Within hybrid DFT (HSE06), complex of Y_Mo and a nearby H adatom in unsupported monolayer 2H-MoS<sub>2</sub> (remark: the same atoms are lower as another defect; not checked against measurements) is found to have an E<sub>bind</sub> (neutral pair from neutral constituents, energy cost of separating the pair) of 1.56 eV.